{"formula": "non-crystalline WO3", "case": "reaction W-O + H2O → W-OH + H-O of one molecule with one W-O bond, one typical site, d(W–O) = 1.94 Å, ∠W–O–W = 121°, attacked W coordination 6 O, leaving O coordination 2 W, molecule not yet present", "xc": "r2SCAN+rVV10", "remark": "a learned potential made the glass; its cells are open ones, with large voids", "Bader charge of the attacked W [e]": 3.04, "Bader charge of the leaving O [e]": -1.03}